DFT results

| Formula | Space group | Case | Theory | Remark | E_f [eV] |
|---|---|---|---|---|---|
| CrPS4 | C2/m, no. 12 | neutral antisite P on the Cr sublattice, 36-atom supercell, referenced to the pure elements | SevenNet-l3i5 (machine-learned potential) | doubtful: it includes the strain energy of another functional's geometry | 2.58 |
| scandium gallium oxide (ScGaO3) | R3c, no. 161 | neutral Sc-site vacancy, 40-atom supercell, referenced to the pure elements | PET-OMat-S (machine-learned potential) | - | 12.99 |
| HfNi2Si2 | I4/mmm | neutral Hf vacancy, 25-atom cell, from the pure elements | PBE | doubtful: it includes the strain energy of another functional's geometry | 3.71 |
| SnMgO2 | P21/m | neutral Sn vacancy, 32-atom cell, from the pure elements | SevenNet-l3i5+D3(BJ) (machine-learned potential) | - | 3.00 |
| Mg4P2Se | P4/mmm, no. 123 | neutral Mg-site vacancy (next to 2 P and 2 Se), 28-atom supercell, referenced to the pure elements | PET-OMAD-S (machine-learned potential) | - | 1.93 |
| Sc8InGaAl2N12 | P-1, no. 2 | neutral Sc-site vacancy (site 1 of 4), 24-atom supercell, referenced to the pure elements | rev-vdW-DF2 | doubtful: it includes the strain energy of another functional's geometry | 9.17 |
| ordered Sc0.75Al0.25N | Cmmm, no. 65 | neutral N-site vacancy (next to 1 Al and 5 Sc), 32-atom supercell, referenced to the pure elements | LDA | - | 3.93 |
| NaAgSe | P4/nmm | neutral Ag-on-Na antisite, 24-atom cell, from the pure elements | PET-MAD-S 1.6 (machine-learned potential) | - | 2.02 |
| rhombohedral BiFeO3 | R3c, no. 161 | neutral native O interstitial, 30-atom supercell, referenced to the pure elements | RPBE | doubtful: it includes the strain energy of another functional's geometry | 1.67 |
| cesium copper iodide (CsCu2I3) | Cmcm, no. 63 | neutral I-site vacancy (4-fold site), 24-atom supercell, referenced to the pure elements | PBEsol+D3(BJ)-ATM | doubtful: it includes the strain energy of another functional's geometry | 3.12 |
| AlB5As6 | Pm, no. 6 | neutral B-site vacancy (site 4 of 5), 24-atom supercell, referenced to the pure elements | PBE | doubtful: it includes the strain energy of another functional's geometry | 1.34 |
| LaYP2O8 | I-4m2, no. 119 | neutral P-site vacancy (site 2 of 2), 36-atom supercell, referenced to the pure elements | MACE-MPA-0 (machine-learned potential) | doubtful | 15.81 |
| Ti3MoSi8 | Imm2 | neutral Si vacancy (next to 2 Mo, 4 Si and 2 Ti), 36-atom cell, from the pure elements | PET-OMat-S (machine-learned potential) | - | 0.66 |
| Sn2Si3 | Cm | neutral O interstitial, 30-atom cell, Si-rich | PBEsol | - | -1.90 |
| In6AlAs7 | I-4m2 | neutral As vacancy (site 2 of 4), 28-atom cell, from the pure elements | SevenNet-l3i5 (machine-learned potential) | - | 1.87 |
| cuprite (Cu2O) | - | neutral interstitial H, O-rich environment, 24 atoms per supercell | SevenNet-l3i5 (machine-learned potential) | - | 1.03 |